Formula  Method  Remark  Result
P2/c ScTaO4(110) on P-4m2 InGaAs2(100) [zincblende (110)]  r2SCAN+rVV10  -  work of separation 0.450 J/m²; shortest distance across 2.27 Å; interface dipole -0.211 eV
F-43m AlSb(110) on F-43m ZrCoBi(110), fit 2  r2SCAN+rVV10  -  work of separation 1.67 J/m²; shortest distance across 2.33 Å; interface dipole 0.641 eV
P4₂/mnm TiO₂ (110)/Pnnm PtO₂ (010) interface  r2SCAN+rVV10  -  work of separation 0.399 J/m²; shortest distance across 2.09 Å; interface dipole -1.13 eV
R-3m RbLuS2(10-14) on P63/mmc WSe2(0001)  r2SCAN+rVV10  -  work of separation 0.329 J/m²; shortest distance across 3.51 Å; interface dipole -0.288 eV
P3̄m1 Ta₂C (0001)/Fm3̄m KF (100) interface  r2SCAN+rVV10  this method failed a lab check: work of separation  work of separation 0.506 J/m²
Pmc2₁ AlInN₂ (100) [wurtzite (11-20)]/R3̄m RbLuO₂ (0001) interface  r2SCAN+rVV10  -  work of separation 0.398 J/m²; shortest distance across 3.06 Å; interface dipole 2.06 eV
P3₁21 GaPO₄ (0001)/P6₃/mmc MoSe₂ (0001) interface  r2SCAN+rVV10  -  work of separation 0.273 J/m²; shortest distance across 2.71 Å; interface dipole 0.992 eV
Fm-3m KI(100) on P2/c InTaO4(010)  r2SCAN+rVV10  -  work of separation 0.754 J/m²; shortest distance across 2.75 Å; interface dipole -1.24 eV